## monoclinic Fe₂Co₃Pt₄ (space group No. 12), (001)-oriented surface, film thickness 15.0 Å
r2SCAN meta-GGA results
surface energy: 2.3 J/m²

## hexagonal FrLuS₂ (space group No. 194), (11-20)-oriented surface, film thickness 4.0 Å
HSE06 hybrid DFT results
surface energy: 0.3 J/m²

## rhombohedral Mg₂Au₄AgAl (space group No. 166), (11-20)-oriented surface, film thickness 11.4 Å
SG4 results
remark: doubtful: it includes the strain energy of another functional's geometry
surface energy: 1.1 J/m²

## kullerudite (nickel diselenide), (001)-oriented surface, film thickness 5.4 Å
PET-OMat-S (machine-learned potential) results
surface energy: 0.4 J/m²

## hexagonal Nb₆FeAs₂ (space group No. 189), (10-10)-oriented surface, film thickness 6.1 Å
DFT (PBEsol) results
surface energy: 2.0 J/m²

## tetragonal PtCu (space group No. 141), (001)-oriented surface, film thickness 20.9 Å
r²SCAN+SOC results
surface energy: 2.0 J/m²

## cubic LiNbIrAl (space group No. 216), (110)-oriented surface, film thickness 6.5 Å
MACE-MPA-0+D3(BJ) (machine-learned potential) results
surface energy: 2.6 J/m²

## monoclinic MnFe₂Pt₈ (space group No. 12), (001)-oriented surface, film thickness 11.8 Å
r2SCAN meta-GGA results
surface energy: 1.9 J/m²

## CrAl4 (space group I4/m), (101) surface, 12.1 Å film
DFT-LDA results
remark: doubtful: it includes the strain energy of another functional's geometry
surface energy: 1.7 J/m²

## tetragonal YCu₄ (space group No. 139), (001)-oriented surface, film thickness 4.4 Å
DFT-LDA results
remark: doubtful: it includes the strain energy of another functional's geometry
surface energy: 1.7 J/m²

## tetragonal YRh₂GaSi (space group No. 129), (100)-oriented surface, film thickness 6.1 Å
DFT (PBEsol) results
surface energy: 1.7 J/m²

## tetragonal ScRuPtSn (space group No. 119), (100)-oriented surface, film thickness 8.6 Å
PET-OMat-S (machine-learned potential) results
surface energy: 1.4 J/m²

## Y4Ga2O (space group I4/mmm), (100) surface, 4.5 Å film
BEEF-vdW results
remark: doubtful: it includes the strain energy of another functional's geometry
surface energy: 1.0 J/m²

## tetragonal RuIrO₄ (space group No. 109), (110)-oriented surface, film thickness 11.2 Å
DFT-LDA results
remark: doubtful: it includes the strain energy of another functional's geometry
surface energy: 2.5 J/m²

## layered perovskite distrontium ruthenate (space group No. 139), (100)-oriented surface, film thickness 3.8 Å
HSE06 hybrid DFT results
remark: doubtful: it includes the strain energy of another functional's geometry
surface energy: 0.8 J/m²

## rhombohedral Ir₂CoAl₄ (space group No. 166), (0001)-oriented surface, film thickness 19.9 Å
SevenNet-l3i5 (machine-learned potential) results
surface energy: 1.1 J/m²